First-principles data

Calculations on the CdS₀.₉₃₇₅Se₀.₀₆₂₅–Cd₀.₅₆₂₅Mg₀.₄₃₇₅S heterointerface, pseudomorphic on CdS₀.₉₃₇₅Se₀.₀₆₂₅(001) with HSE06 with spin–orbit coupling yield a conduction-band offset (Cd₀.₅₆₂₅Mg₀.₄₃₇₅S minus CdS₀.₉₃₇₅Se₀.₀₆₂₅) of 0.550 eV, a valence-band offset (CdS₀.₉₃₇₅Se₀.₀₆₂₅ minus Cd₀.₅₆₂₅Mg₀.₄₃₇₅S) of 0.309 eV, a calculated Eg(CdS₀.₉₃₇₅Se₀.₀₆₂₅) of 2.037 eV and a calculated Eg(Cd₀.₅₆₂₅Mg₀.₄₃₇₅S) of 2.895 eV. Calculations on the GaAs₀.₅Sb₀.₅–AlAs₀.₅Sb₀.₅ heterointerface, pseudomorphic on InP(001) with HSE06 with spin–orbit coupling yield a conduction-band offset (AlAs₀.₅Sb₀.₅ minus GaAs₀.₅Sb₀.₅) of 0.379 eV, a valence-band offset (GaAs₀.₅Sb₀.₅ minus AlAs₀.₅Sb₀.₅) of 0.446 eV, a calculated Eg(GaAs₀.₅Sb₀.₅) of 0.741 eV and a calculated Eg(AlAs₀.₅Sb₀.₅) of 1.566 eV.